Computed values

Q: What does DFT-HSE06 give for Au4In4Te3Se5 in P1?
A: The ΔH_mix relative to AuInTe2 (I-42m) and AuInSe2 (I-42m) is 2.177 meV per atom.